First-principles data

Compound & Symmetry & Case & Functional & Remark & m$_{e}$* [m0] \\
\hline
CuAlSSe & Cc & - & DFT-HSE06 & - & 0.20 \\
GeBi2S4 & R-3m & sheet, 1 layer & optB86b-vdW & - & 0.16 \\
ordered HfS$_{0.5}$Se$_{1.5}$ & P2$_{1}$/m & - & rVV10 & doubtful & 0.51 \\
barium indium oxide & C2/m & - & DFT-HSE06 & - & 0.33 \\